DFT (PBEsol) run on SnPt2U (space group P6_3/mmc, #194) finished: density of states within about 0.2 eV of the Fermi level = 1.584 states/eV per atom, spin polarisation near the Fermi level = 43.67 %, largest spin moment on one atom = 1.167 μB
DFT (r2SCAN) run on AuPtMo (space group Cmmm, #65), at the lattice parameters of MoPdPt finished: density of states within about 0.2 eV of the Fermi level = 0.631 states/eV per atom, shear modulus (Hill average) = 106.2 GPa, Young's modulus (Hill average) = 285.3 GPa, Poisson's ratio (Hill average) = 0.344, longitudinal speed of sound in a polycrystal = 4.989 km/s, transverse speed of sound in a polycrystal = 2.433 km/s
WC run on Ga2Mg5La (space group Immm, #71) finished: density of states within about 0.2 eV of the Fermi level = 0.401 states/eV per atom
vdW-DF2 run on Cd3PbTe4 (space group Pm-3m) finished: density of states within about 0.2 eV of the Fermi level = 0.512 states/eV per atom
DFT (PBEsol) run on orthorhombic NiGe (space group Pnma), +1% biaxial strain in the (001) plane finished: density of states within about 0.2 eV of the Fermi level = 0.272 states/eV per atom, mean in-plane stress, positive in tension = 2.400 GPa
DFT (PBEsol) run on ScFeLa2Se6 (space group Fm-3m, #225), at the lattice parameters of La2FeAlSe6 finished: density of states within about 0.2 eV of the Fermi level = 0.567 states/eV per atom, spin polarisation near the Fermi level = -81.86 %
DFT (PBEsol) run on Bi2Rh2Ba (space group I4/mmm, #139) finished: density of states within about 0.2 eV of the Fermi level = 0.764 states/eV per atom
r2SCAN+SOC run on Pt2Nb3Hf3 (space group Pmm2, #25) finished: density of states within about 0.2 eV of the Fermi level = 0.583 states/eV per atom
DFT (LDA) run on delta′-Ti2N, +2.4% [001] uniaxial strain, lateral dimensions fixed finished: density of states within about 0.2 eV of the Fermi level = 0.420 states/eV per atom
DFT (r2SCAN) run on MoW4Ta2 (space group R-3m, #166), uniaxial strain ∥ [0001]: +1.2% finished: density of states within about 0.2 eV of the Fermi level = 0.351 states/eV per atom, energy relative to the unstrained cell = 1.624 meV/atom, uniaxial stress, positive in tension = 2.747 GPa
DFT (r2SCAN) run on AgMo (space group Pmma, #51), at the lattice parameters of MoPt finished: density of states within about 0.2 eV of the Fermi level = 0.684 states/eV per atom, mean Fermi velocity = 4.600 10⁵ m/s
AM05 run on Zn3CoBa (space group Pm-3m, #221) finished: density of states within about 0.2 eV of the Fermi level = 0.498 states/eV per atom
SCAN run on Au4B (space group R-3m, #166) finished: density of states within about 0.2 eV of the Fermi level = 0.317 states/eV per atom
HISS run on ordered Ta0.125Nb0.875 (space group Immm, #71) finished: density of states within about 0.2 eV of the Fermi level = 1.177 states/eV per atom
r2SCAN+rVV10 run on PtRu3 (space group Imm2, #44) finished: density of states within about 0.2 eV of the Fermi level = 1.028 states/eV per atom, mean Fermi velocity = 4.072 10⁵ m/s
TM run on Al3TiHf4 (space group Fmmm, #69), (001)-plane biaxial strain: +4.5% finished: density of states within about 0.2 eV of the Fermi level = 1.005 states/eV per atom
HISS run on Ta2TiMoSi4 (space group Pmm2), -1% uniaxial strain along [010] finished: density of states within about 0.2 eV of the Fermi level = 0.318 states/eV per atom, energy relative to the unstrained cell = 1.057 meV/atom, uniaxial stress, positive in tension = -1.738 GPa
DFT (r2SCAN) run on Pt2SrO6 (space group P-31m, #162) finished: density of states within about 0.2 eV of the Fermi level = 0.999 states/eV per atom, shear modulus (Hill average) = 36.58 GPa, Young's modulus (Hill average) = 97.86 GPa, elastic constant C11 = 204.3 GPa, elastic constant C12 = 124.6 GPa, elastic constant C13 = 64.22 GPa
LAK run on Ga4SrGe3 (space group P4/mmm, #123) finished: density of states within about 0.2 eV of the Fermi level = 0.426 states/eV per atom
BLYP+SOC run on Al4NiTiRu2 (space group P4mm, #99) finished: density of states within about 0.2 eV of the Fermi level = 0.604 states/eV per atom
BLYP run on Nb4ZnAlC2 (space group P-6m2) finished: density of states within about 0.2 eV of the Fermi level = 0.480 states/eV per atom
hybrid DFT (HSE06) run on Cd3Au4Nb2 (space group P-3m1, #164), at the lattice parameters of Zr2Au4Cd3 finished: density of states within about 0.2 eV of the Fermi level = 0.425 states/eV per atom
DFT (r2SCAN) run on IrCo7 (space group P4/mmm, #123) (remark: doubtful: it relaxed to a cell whose proportions differ from the given one's by over 8%) finished: density of states within about 0.2 eV of the Fermi level = 0.905 states/eV per atom, spin polarisation near the Fermi level = -71.08 %, largest spin moment on one atom = 2.029 μB
DFT (PBEsol) run on L12 Co3Nb (space group Pm-3m, #221), uniaxial strain ∥ [001]: +0.8% finished: density of states within about 0.2 eV of the Fermi level = 0.945 states/eV per atom, mean Fermi velocity = 2.682 10⁵ m/s, energy relative to the unstrained cell = 0.643 meV/atom, uniaxial stress, positive in tension = 2.242 GPa